Computed values

Crystal  Symmetry  Case  Functional  Remark  Result  lab value
Cs<sub>3</sub>Cu<sub>3</sub>P<sub>2</sub> (cesium copper phosphide)  No. 166  -  r²SCAN  -  density 4.68 g/cc; energy above the convex hull of competing phases -37 meV per atom; energy of cohesion 2.95 eV/atom  -
Zr<sub>10</sub>Ta<sub>7</sub>C<sub>16</sub>O<sub>2</sub>  No. 164  -  r²SCAN  -  calculated E<sub>g</sub> 0.00 eV  -
ordered CaTe<sub>0.5</sub>Se<sub>0.5</sub>  No. 166  neutral V<sub>Se</sub> center  r2SCAN+rVV10 with the RPA's correction  -  RPA-corrected E<sub>f</sub>(V_Se) 5.21 eV  -
Zn<sub>3</sub>BeSe<sub>4</sub> (zinc beryllium selenide)  No. 215  (110) facet  r2SCAN+rVV10  -  semilocal electron affinity χ = E<sub>vac</sub> − E<sub>C</sub> 3.53 eV; depth of the valence band maximum below the vacuum level in semilocal DFT 6.02 eV  -
Ti<sub>4</sub>Ge<sub>7</sub>MoF<sub>32</sub>  No. 1  -  r2SCAN+U+rVV10  the magnetic order is undecided  maximum local magnetic moment 2.25 μB; μ<sub>0M</sub> 0.07 T; energy of the lowest non-ferromagnetic order relative to the ferromagnetic state 0.0 meV per magnetic atom  -
CaO (calcium oxide)  No. 194  -  r²SCAN  -  splitting between the lowest and next conduction bands at the conduction band minimum 1.24 eV; minimum energy spacing between the highest and second-highest valence bands near the band edge 0.00 eV; minimum eigenvalue of the hole effective-mass tensor 1.52 m_0; m<sub>h</sub>* along the heaviest direction 1.58 m_0; splitting between the spin-up and spin-down valence band maxima 0.00 eV; energy separation between the highest and second-highest valence bands at the VBM k-point 0.00 eV  -
δ-Y<sub>2</sub>Si<sub>2</sub>O<sub>7</sub>  No. 62  -  r²SCAN  -  bulk elastic modulus 120 GPa  Y2Si2O7 (γ, P21/c): bulk modulus = 112 GPa (ceramic)
PbSbTeSeI  No. 150  -  r2SCAN+rVV10  -  magnetic moment per atom 0.00 μ_B/atom  -
Fe<sub>8</sub>SnSe<sub>18</sub> (iron tin selenide)  No. 2  -  r2SCAN+rVV10  -  magnetic moment per atom 0.00 μ_B/atom  -
Zr-Co-Al compound Zr<sub>2</sub>Co<sub>3</sub>Al  No. 194  (11-22) facet  r²SCAN  -  surface formation energy 2.16 J m-2  -
Pt-Cu-Be compound PtCuBe<sub>2</sub>  No. 123  (100) facet  r²SCAN  -  surface formation energy 1.67 J m-2  -
Sc-W-Os compound ScWOs  No. 74  (211) facet  r²SCAN  -  work function 4.00 eV  -
Hf<sub>21</sub>TlGeC<sub>14</sub>Sb<sub>13</sub>  No. 146  -  r²SCAN  -  bulk elastic modulus 46 GPa  -
NH<sub>4</sub>Mo<sub>6</sub>S<sub>12</sub>·3NH<sub>3</sub>  No. 7  -  r2SCAN+rVV10  -  density 3.42 g/cc; energy above the convex hull of competing phases 6 meV per atom; energy of cohesion 4.17 eV/atom; DOS at E<sub>F</sub> 0.15 per eV per atom  -
CuGeO<sub>3</sub>  No. 12  (100) facet, terminated at a different atomic plane  r2SCAN+U  -  surface formation energy 0.20 J m-2  -
CuIn<sub>2</sub>PSe<sub>2</sub>  No. 119  H<sub>i</sub> center  r2SCAN+rVV10, against HSE06's band edges  -  ΔE<sub>form</sub>(H_i, q = +1) at the VBM 1.04 eV  -
Mg2CdO3  P-3m1  -  an optimally tuned hybrid with spin-orbit coupling  -  calculated E<sub>g</sub> 4.81 eV  -
Sr<sub>3</sub>Te<sub>2</sub>Br<sub>2</sub>  No. 166  -  r2SCAN+rVV10  -  modulus of rigidity 13 GPa; modulus of elasticity in tension 33 GPa  -
Ba<sub>7</sub>LaMnNb<sub>15</sub>O<sub>48</sub>  No. 1  -  r²SCAN  -  average volume per atom 13.9 A^3/atom  -
YNiSi<sub>3</sub> (yttrium nickel silicide)  No. 65  (010) facet  r²SCAN  on (010), nearest to Si  kinetic barrier to dissociative adsorption of H<sub>2</sub> gas with the r2SCAN meta-GGA 0.07 eV; transition-state energy E<sub>TS</sub> for dissociative adsorption of H<sub>2</sub> (r²SCAN) 0.07 eV  -
Hf-Pt-In compound Hf<sub>5</sub>Pt<sub>2</sub>In<sub>4</sub>  No. 62  -  r²SCAN  -  magnetic moment per atom 0.00 μ_B/atom  -
Ni-Ga-Al compound Ni<sub>2</sub>Ga<sub>2</sub>Al  No. 164  -  r²SCAN  -  E<sub>form</sub> -0.51 eV/atom  -
Tl<sub>5</sub>Cu<sub>4</sub>Sc<sub>10</sub>S<sub>20</sub> (thallium copper scandium sulfide)  No. 2  (13-2) facet  r2SCAN+rVV10  -  work function 5.05 eV  -
K<sub>3</sub>NbTeS<sub>3</sub>  No. 62  -  r2SCAN+rVV10  -  average volume per atom 31.4 A^3/atom  -
ThSb<sub>3</sub>N  No. 11  -  r2SCAN+rVV10  -  density 7.83 g/cc; energy above the convex hull of competing phases 39 meV per atom; energy of cohesion 4.76 eV/atom; DOS at E<sub>F</sub> 0.13 per eV per atom  -
GdCuO<sub>3</sub> (gadolinium copper oxide)  No. 167  -  r2SCAN+U  -  average volume per atom 10.9 A^3/atom  -
RuGa2Al4  Cmcm  slab: large  RPBE  −0.31 eV and −0.20 eV on other faces  difference in adsorption energy (Cl minus OH) calculated with the RPBE functional -0.02 eV  -
Tm-Sc-Ru compound Tm<sub>3</sub>Sc<sub>2</sub>Ru<sub>2</sub>  No. 15  (311) facet  r²SCAN  -  work function 2.86 eV  -
Ta<sub>2</sub>RuPtAlSb  No. 160  neutral V<sub>Pt</sub> center, at the Pt-rich extreme  r²SCAN  -  formation energy 5.24 eV  -
RbZn<sub>2</sub>VMoO<sub>8</sub>  No. 2  -  r²SCAN  -  density 4.26 g/cc; energy above the convex hull of competing phases 21 meV per atom; energy of cohesion 4.96 eV/atom  -
Sc<sub>8</sub>Zr<sub>16</sub>AuC<sub>20</sub>SCl<sub>6</sub>  No. 156  -  r²SCAN  -  E<sub>form</sub> -1.20 eV/atom  -
Sc4O5  I4/m  -  r²SCAN  -  bulk elastic modulus 171 GPa  -